## Y4SbS2 [Cmcm], neutral S vacancy, S-rich
r2SCAN meta-GGA results
defect formation enthalpy ΔH$_f$: 4.92 eV

## iron nickel boride FeNi$_2$B [Pnma]
r2SCAN meta-GGA results
minimum site-exchange energy of two unlike atoms: 0.19 eV

## Sr$_{16}$InRh$_7$Ta$_8$O$_{48}$ [I4/m]
r2SCANh results
mean atomic volume: 12.5 Å3/atom

## palladium silver selenide PdAg$_2$Se [Cmcm]
r2SCAN meta-GGA results
magnetic moment: 0.00 Bohr magnetons per atom

## silver cadmium aluminum selenide AgCd$_2$AlSe$_4$ [I$\bar{4}$2m]
HSE06 hybrid DFT results
HSE06 bulk modulus: 52 GPa
HSE06 shear modulus G: 18 GPa
Young's modulus E from the HSE06 hybrid functional: 48 GPa

## potassium neodymium telluride KNdTe$_2$ [R$\bar{3}$m]
HSE06 hybrid DFT results
remark: 4f levels left out
computed electronic band gap: 1.87 eV

## hafnium copper germanide HfCuGe$_2$ [P4/nmm]
r2SCAN+rVV10 results
magnetic moment: 0.00 Bohr magnetons per atom

## titanium rhenium boride Ti$_{11}$ReB$_{24}$ [R$\bar{3}$m], (01$\bar{1}$1) face
r2SCAN meta-GGA results
surface energy γ: 3.00 J/m²

## praseodymium zinc germanide PrZnGe [P6$_3$/mmc]
r2SCAN meta-GGA results
remark: 4f levels left out
computed electronic band gap: 0.00 eV

## CdAlSbTe [R3m], (11$\bar{2}$0) face
r2SCAN+rVV10 results
surface energy γ: 0.52 J/m²

## calcium vanadium oxide Ca$_2$V$_3$O$_8$ [C2/m]
r2SCAN+rVV10 results
formation energy from the elements: -2.99 eV/atom

## stannite CuZn$_2$GaS$_4$
HSE06 hybrid DFT results
computed electronic band gap: 2.58 eV

## palladium selenide Pd$_3$Se$_2$ [R32], (10$\bar{1}$1) face
r2SCAN+rVV10 results
surface energy γ: 0.81 J/m²

## MoSi$_{15}$(CN$_2$)$_8$N$_{16}$ [P1]
r2SCAN meta-GGA results
crystallographic density D$_x$: 2.38 g/cm^3
decomposition energy (negative if stable): 131 meV/atom
crystal binding energy relative to isolated atoms: 5.88 eV/atom

## Mg$_3$Si$_2$Se$_6$ [P$\bar{3}$1c]
r2SCAN+rVV10 results
mean atomic volume: 22.7 Å3/atom

## SrMg2Bi2 [P-3m1], (10-11) surface
r2SCAN meta-GGA results
surface energy γ: 0.40 J/m²